First-principles data

crystal	space group	case	method	result
CdPTe3	C2/m	biaxially strained by -1.5% in the (001) plane	PBE+D3(BJ)	longest distance from Cd to its first shell of neighbours 2.997 Å; strain normal to the (001) plane 0.813 %
InNi2ZrCd	Cmmm	uniaxially strained by -0.5% along [001]	GGA-PBEsol	longest distance from Cd to its first shell of neighbours 2.721 Å